DFT results

PET-OMAD-S (machine-learned potential) gives CoNi3Si4 in #146 (+3% (0001) biaxial strain) a strain energy Es of 16.12 meV/atom and an average in-plane stress (σxx + σyy)/2 (tensile > 0) of 7.206 GPa. PET-OMAD-S (machine-learned potential) predicts that kesterite CZTSe ([001] axis strained uniaxially by -1.5%) has a strain energy Es of 0.589 meV/atom and an axial stress under uniaxial loading (tensile positive) of -0.548 GPa. DFT (r2SCAN) gives corundum-type Mg4Ta2O9 in P-3c1 (+3% biaxial strain in the (11-20) plane) a strain energy Es of 17.02 meV/atom and an average in-plane stress (σxx + σyy)/2 (tensile > 0) of 8.396 GPa. DFT (PBEsol) gives LiOH (lithium hydroxide) in #160 (-4.5% strain along [0001], no Poisson relaxation) a strain energy Es of 6.147 meV/atom and an axial stress under uniaxial loading (tensile positive) of -5.156 GPa. revPBE predicts that GaAlP2 in P-4m2 (+2% biaxial strain in the (001) plane) has a strain energy Es of 6.462 meV/atom and an average in-plane stress (σxx + σyy)/2 (tensile > 0) of 2.399 GPa. MACE-MPA-0+D3(BJ) (machine-learned potential) gives Hf3TiO8 in #21 (-1% (001) biaxial strain) a strain energy Es of 1.644 meV/atom and an average in-plane stress (σxx + σyy)/2 (tensile > 0) of -1.982 GPa. SevenNet-l3i5 (machine-learned potential) predicts that Ru3CoAl6 in #156 ([1-100] axis strained uniaxially by +1%) has a strain energy Es of 0.497 meV/atom and an axial stress under uniaxial loading (tensile positive) of 1.034 GPa. DFT (PBEsol) gives Al2PAs in #31 (+0.8% (001) biaxial strain) a strain energy Es of 1.433 meV/atom and an average in-plane stress (σxx + σyy)/2 (tensile > 0) of 1.363 GPa. MACE-MPA-0 (machine-learned potential) gives Ni2Cu in I4/mmm (+2% biaxial strain in the (001) plane, other dimensions held) a strain energy Es of 9.471 meV/atom and an average in-plane stress (σxx + σyy)/2 (tensile > 0) of 6.412 GPa. PET-OMAD-S+D3(BJ) (machine-learned potential) predicts that epsilon-gallium(II) selenide ([11-20] axis strained uniaxially by +1.2%) has a strain energy Es of 0.827 meV/atom and an axial stress under uniaxial loading (tensile positive) of 0.978 GPa. DFT (LDA) gives WCrSi4 in #65 (+0.8% (001) biaxial strain) (remark: doubtful) a strain energy Es of 2.720 meV/atom. MACE-MPA-0 (machine-learned potential) predicts that YSc6InN8 in #25 (+0.75% (001) biaxial strain) has a strain energy Es of 1.798 meV/atom and an average in-plane stress (σxx + σyy)/2 (tensile > 0) of 3.151 GPa.